Q: What does optB88-vdW//r2SCAN+rVV10 give for BCl3 adsorbed on Si(100)-(2×1) with two Cl per dimer, one on each dimer atom (supercell area of 1.18 nm²) (remark: not checked against measurements)?
A: The adsorption energy for molecular (undissociated) adsorption, negative if favorable is -0.34 eV.

Q: What does HSE06 on r2SCAN+rVV10 geometries give for Pca2₁ ZrO$_{2}$ with 3.12% Ca on cation sites, compensated by vacancies on 1.56% of O sites (ε$_{xx}$ = ε$_{yy}$ = -2% referred to the polar phase's (111) plane, this phase's own lowest-energy orientation, one SQS realization, Zr$_{31}$CaO$_{63}$) (remark: not checked against measurements)?
A: The theoretical E$_{gap}$ (counting any defect levels) is 5.08 eV.

Q: What does CCSD(T)//ωB97X-D3(BJ) give for F⁻ production by DEA to gas-phase TiFCl$_{2}$ with TiCl$_{2}$ as the neutral fragment (remark: not checked against measurements)?
A: The reaction threshold energy from thermochemistry at 0 K is 2.84 eV.

Q: What does ωB97M-V//ωB97X-D3(BJ) give for the gas-phase dissociation InMe2(OSiMe3)⁺ → InMe2 + OSiMe3⁺ (rearranged) (remark: not checked against measurements)?
A: The dissociation energy at 0 K is 1.63 eV.